Computed values

## Fe3B4 (Immm, no. 71), boron-site carbon (CB) (9-fold site), 1/20 substitution
DFT (PBEsol) results
substitution energy: 1.8 eV

## Hf2Ta2SSe7 (P3m1), Nb substituting for Ta (next to 3 S and 3 Se), 1 in 6
r²SCAN+D3(BJ) results
substitution energy: -0.1 eV

## stannite Cu2ZnSiTe4, silicon-site molybdenum (MoSi), 1/5 substitution
DFT (PBEsol) results
substitution energy: 1.7 eV

## RhSn2 (I4/mcm), Pd substituting for Rh, 1 in 8
hybrid DFT (HSE06) results
substitution energy: 0.3 eV